Calculated properties

Q: What does hybrid DFT (HSE06) give for Ga4AlN2As3 (space group R3m)?
A: The ΔE_f is -0.2 eV/atom.

Q: What does PET-OMat-S (machine-learned potential) give for Ta3Ni2 (space group I4/mmm)?
A: The ΔE_f is -0.2 eV/atom.

Q: What does r2SCAN+D3(BJ)+SOC give for Ta3NbC2Se4 (space group Cm) (remark: doubtful: it includes the strain energy of another functional's geometry)?
A: The ΔE_f is -0.9 eV/atom.

Task: estimate the PET-MAD-S 1.6 (machine-learned potential) result for CsRhTe2 (space group R-3m).
Answer: ΔE_f -0.7 eV/atom

Q: What does DFT (LDA) give for Y3AgO6 (space group P2/m) (remark: doubtful: it includes the strain energy of another functional's geometry)?
A: The ΔE_f is -3.0 eV/atom.

Q: What does WC give for InAl4N2As3 (space group I-4m2) (remark: doubtful: it includes the strain energy of another functional's geometry)?
A: The ΔE_f is -0.5 eV/atom.

Task: estimate the r2SCAN+D3(BJ)-ATM result for Hf3BN (space group R3m).
Answer: ΔE_f -1.0 eV/atom

In experiments on WO2 (P21/c), the formation enthalpy is -1.97 eV/atom (298 K).
Task: estimate the DFT (r2SCAN) result for WO2 (space group P2_1/c).
Answer: ΔE_f -1.8 eV/atom

Q: What does DFT (r2SCAN) give for In3AlAsSb3 (space group Pm)?
A: The ΔE_f is -0.3 eV/atom.

Q: What does r2SCAN+SOC give for GaAl5 (space group P-6m2)?
A: The ΔE_f is 0.1 eV/atom.

Task: estimate the DFT (PBEsol) result for Zn2ScSn (space group P4/mmm).
Answer: ΔE_f -0.4 eV/atom

Task: estimate the DFT (PBEsol) result for Sc6As2PSe3 (space group C2/m).
Answer: ΔE_f -1.6 eV/atom